Simulation summary

At the r2SCAN level, LuMgSn (space group I4/mmm) shows a formation energy from the elements of -0.56 eV atom⁻¹.

Experiment gives NiSi (Pnma) a formation enthalpy of -20.5 kcal/mol (298 K, listed as formation energy). According to r2SCAN+rVV10, NiSi (nickel monosilicide) (space group Pmmn) has a formation energy from the elements of -0.43 eV atom⁻¹.

At the PBE level, Sc₂Ni₃Al₄Si₆ (space group I4/mmm) shows a formation energy from the elements of -0.49 eV atom⁻¹.

At the r2SCAN+rVV10 level, Li₉Pd₂O₄F₅ (space group Immm) shows a formation energy from the elements of -2.34 eV atom⁻¹.

At the r2SCAN level, La₂RhCd (space group Fm3̄m) shows a formation energy from the elements of -0.44 eV atom⁻¹.

According to r2SCAN, KAgBi (space group P6̄m2) has a formation energy from the elements of -0.21 eV atom⁻¹.

According to PBE, CsIrSe2 (space group P63/mmc) has a formation energy from the elements of -0.57 eV atom⁻¹.

According to r2SCAN, LiGaSiTe₄ (space group I4̄) has a formation energy from the elements of -0.42 eV atom⁻¹.

At the r2SCAN level, NaCaIrH₆ (space group F4̄3m) shows a formation energy from the elements of -0.65 eV atom⁻¹.

At the r2SCAN+U level, K₂CrHCl₄ (space group P4/mmm) shows a formation energy from the elements of -1.59 eV atom⁻¹.

At the PBE level, LaIrSi (space group P2₁3) shows a formation energy from the elements of -0.98 eV atom⁻¹.

According to r2SCAN, TmPdH₃ (space group Pm3̄m) has a formation energy from the elements of -0.46 eV atom⁻¹.

According to r2SCAN+rVV10, La₃O₄Br (space group Cmcm) has a formation energy from the elements of -3.58 eV atom⁻¹.

At the r2SCAN+U level, NiAs₂O₆ (space group P3̄1m) shows a formation energy from the elements of -1.42 eV atom⁻¹.

In experiments on AlAsO4 (P3121), the formation enthalpy is -1431.1 kJ/mol (298.15 K). According to r2SCAN, AlAsO4 (space group Cmmm) has a formation energy from the elements of -2.17 eV atom⁻¹.

At the r2SCAN level, Y₃Co₇Ni₂ (space group R3m) shows a formation energy from the elements of -0.13 eV atom⁻¹.

At the r2SCAN+U level, HeCoF₃ (space group Cmmm) shows a formation energy from the elements of -1.67 eV atom⁻¹.

According to r2SCAN+rVV10, Sn₂(BF₄)F₃ (space group Cc) has a formation energy from the elements of -2.71 eV atom⁻¹.

At the r2SCAN level, B₂C (space group P4/mmm) shows a formation energy from the elements of 0.15 eV atom⁻¹.

At the r2SCAN level, MnCuP (space group P4/nmm) shows a formation energy from the elements of -0.35 eV atom⁻¹.

According to HSE06, Ag₂BaGeS₄ (space group I4̄2m) has a formation energy from the elements of -0.91 eV atom⁻¹.

According to r2SCAN+rVV10, CrBrCl (space group Pmn21) has a formation energy from the elements of -1.20 eV atom⁻¹.

According to HSE06, Y₂HfO₅ (space group C2/m) has a formation energy from the elements of -3.64 eV atom⁻¹.

According to r2SCAN+rVV10, CdC₂O₄ (cadmium(II) oxalate) (space group I4₁/amd) has a formation energy from the elements of -1.26 eV atom⁻¹.